First-principles data

According to HSE, Cu on Si's site in 3C-SiC (F-43m) (3C polytype, charge +1, spin 1, about C3v symmetry, nucleus: C with 3 Si at 1.89 Å and 1 Cu at 2.03 Å, 2.03 Å from the atom with the most spin) has a ¹³C Fermi contact term a of 1.81 MHz, a ¹³C anisotropic hyperfine parameter b (A∥ = a + 2b) of -2.61 MHz, a spin density integrated over the atom's Voronoi cell of -0.011 electrons and a site-projected net spin of p character (PAW sphere) of -0.005 electrons.
At the r2SCAN on HSE06 geometries level, a S–Mg defect pair (S_C–Mg_C) in carbon (No. 227) (charge +1, spin 1/2, about C3v symmetry, nucleus: C with 4 C at 1.50 to 1.60 Å and 1 Mg at 1.95 Å, 1.59 Å from the atom with the most spin, mean of 3 alike) (remark: in a test radical the isotropic part was over 25% off the all-electron value) shows a ¹³C Fermi contact term a of -1.36 MHz and a ¹³C anisotropic hyperfine parameter b (A∥ = a + 2b) of 3.05 MHz.